{"formula": "chromium tantalum oxide CrTaO4", "sg": "I41md", "case": "NM calculation", "xc": "PBEsol", "lattice parameter a [angstrom]": 6.581, "unit-cell edge length c [angstrom]": 5.725, "density [g/cc]": 7.956, "average nearest-neighbor distance [angstrom]": 1.936}
{"formula": "In5Sb4Bi", "sg": "R3m", "xc": "PBEsol", "lattice parameter a [angstrom]": 4.644, "unit-cell edge length c [angstrom]": 56.73, "density [g/cc]": 5.973, "average nearest-neighbor distance [angstrom]": 2.832, "minimum first-shell distance around In [angstrom]": 2.824, "d_max from In to its first coordination shell [angstrom]": 2.899}
{"formula": "GeBiSb3Te7", "sg": "P3m1", "xc": "rev-vdW-DF2", "lattice parameter a [angstrom]": 4.325, "unit-cell edge length c [angstrom]": 23.74, "density [g/cc]": 6.650, "average nearest-neighbor distance [angstrom]": 3.044, "minimum first-shell distance around Te [angstrom]": 3.004, "d_max from Te to its first coordination shell [angstrom]": 3.266}
{"formula": "copper iron tin sulfide Cu2FeSnS4", "sg": "Fmm2", "case": "uniaxial strain ε = +0.5% along [100]", "measured": "unstrained Cu2FeSnS4 (stannite, I-42m): density = 4.4 g/cm³ (mineral specific gravity)", "xc": "PBEsol", "lattice parameter a [angstrom]": 7.641, "b-axis length [angstrom]": 7.611, "unit-cell edge length c [angstrom]": 10.48, "density [g/cc]": 4.684, "average nearest-neighbor distance [angstrom]": 2.280, "minimum first-shell distance around Fe [angstrom]": 2.244}
{"formula": "gray antimony (Sb)", "case": "(11-20)-plane biaxial strain: +0.75%", "measured": "unstrained Sb (rhombohedral, R-3m): a = 4.307, c = 11.273 Å (hexagonal axes); unstrained Sb (trigonal, R-3m): density = 6.62 g/cm³ (293 K)", "xc": "PBEsol", "lattice parameter a [angstrom]": 4.333, "unit-cell edge length c [angstrom]": 11.11, "density [g/cc]": 6.757, "average nearest-neighbor distance [angstrom]": 2.918, "minimum first-shell distance around Sb [angstrom]": 2.918, "d_max from Sb to its first coordination shell [angstrom]": 3.328}
{"formula": "lonsdaleite Si", "case": "(0001)-plane biaxial strain: +4.5%", "measured": "unstrained Si (phase not stated): density = 2.33 g/cm³ (77 K); unstrained Si (δ-Si, α-La type, P63/mmc): a = 3.8, c = 6.28 Å (decompressed from β-Si)", "xc": "PBEsol", "lattice parameter a [angstrom]": 3.996, "unit-cell edge length c [angstrom]": 6.237, "density [g/cc]": 2.163, "average nearest-neighbor distance [angstrom]": 2.377, "minimum first-shell distance around Si [angstrom]": 2.377, "d_max from Si to its first coordination shell [angstrom]": 2.423}
{"formula": "L12 Pt3In", "sg": "Pm-3m", "case": "-0.8% biaxial strain in the (111) plane", "measured": "unstrained Pt3In (Cu3Au type, Pm-3m): a = 3.99 Å; unstrained Pt3In (yixunite, Pm-3m): density = 18.33 g/cm³", "xc": "PBEsol", "lattice parameter a [angstrom]": 3.981, "density [g/cc]": 18.43, "average nearest-neighbor distance [angstrom]": 2.800, "minimum first-shell distance around In [angstrom]": 2.800, "d_max from In to its first coordination shell [angstrom]": 2.830, "ε⊥ (normal to the (111) plane) [%]": 0.746}
{"formula": "AgS4Br", "sg": "I41/a", "xc": "PBEsol", "lattice parameter a [angstrom]": 5.920, "unit-cell edge length c [angstrom]": 17.18, "density [g/cc]": 3.487, "average nearest-neighbor distance [angstrom]": 2.255}
{"formula": "sodium lithium manganese oxide Na3Li3MnO4", "sg": "P63mc", "xc": "PBE+U", "lattice parameter a [angstrom]": 7.178, "unit-cell edge length c [angstrom]": 5.749}
{"formula": "In5Al3N4P4", "sg": "P3m1", "case": "+1% biaxial strain in the (0001) plane", "xc": "PBE", "lattice parameter a [angstrom]": 3.784, "unit-cell edge length c [angstrom]": 24.61, "density [g/cc]": 4.544, "average nearest-neighbor distance [angstrom]": 2.224, "minimum first-shell distance around In [angstrom]": 2.178, "d_max from In to its first coordination shell [angstrom]": 2.472}
{"formula": "WMo2N3", "sg": "P-6m2", "case": "-3% uniaxial strain along [0001]", "xc": "PBEsol", "lattice parameter a [angstrom]": 2.852, "unit-cell edge length c [angstrom]": 16.53, "density [g/cc]": 11.92, "average nearest-neighbor distance [angstrom]": 2.141, "minimum first-shell distance around Mo [angstrom]": 2.135, "d_max from Mo to its first coordination shell [angstrom]": 2.159}
{"formula": "Sr2TiZrO6", "sg": "Fm-3m", "xc": "PBEsol", "lattice parameter a [angstrom]": 8.024, "density [g/cc]": 5.276, "average nearest-neighbor distance [angstrom]": 2.137}